compound	symmetry	case	theory	remark	result
C1 In4 S2 Si1	I-42m, tetragonal	-	r2SCAN	-	hole effective mass (harmonic mean over directions) 0.686 m_e; polycrystalline shear modulus in the Voigt-Reuss-Hill approximation 31.86 GPa; E_VRH 82.81 GPa; mixing energy relative to In2CS and In2SiS in the P-4m2 structure -1.679 meV per atom; Poisson's ratio (Hill) 0.300; speed of sound (longitudinal, polycrystalline) 4.760 km s⁻¹
Cs1 I3 Zn1	C2/m, monoclinic	-	MS0	-	hole effective mass (harmonic mean over directions) 0.793 m_e
MgBeZnTe3	P3m1	-	LDA	-	hole effective mass (harmonic mean over directions) 0.269 m_e
I2 O2 Sr2 Zn1	I4/mmm, tetragonal	-	PBEsol	-	hole effective mass (harmonic mean over directions) 0.713 m_e
AcFBrI	R3m	sheet, 3 layers	r2SCAN+D3(BJ)	-	hole effective mass (harmonic mean over directions) 0.750 m_e
Al1 Ga1 La2 O6	P2_1/c, monoclinic	-	r2SCAN	doubtful	hole effective mass (harmonic mean over directions) 1.534 m_e
O4 Sr1 U1	R-3m, rhombohedral	-	rMS-RPBEl	doubtful	hole effective mass (harmonic mean over directions) 1.524 m_e
Hf2 S4 Se2 Zr1	C2, monoclinic	2D slab, 2-layer slab	r2SCAN+D3(BJ)	-	hole effective mass (harmonic mean over directions) 0.262 m_e
Br3 Ca3 Sb1	Pm-3m, cubic	-	LDA	-	hole effective mass (harmonic mean over directions) 0.312 m_e
Li3 Nb1 O4	Pmn2_1, orthorhombic	-	r2SCAN	doubtful	hole effective mass (harmonic mean over directions) 3.663 m_e
I2 Pd1 Se6	P-1, triclinic	2D slab, 2-layer slab	r2SCAN+D3(BJ)	-	hole effective mass (harmonic mean over directions) 1.084 m_e
Cd1 Cs2 Ge1 O2 S2	C2, monoclinic	-	PBEsol	-	hole effective mass (harmonic mean over directions) 1.429 m_e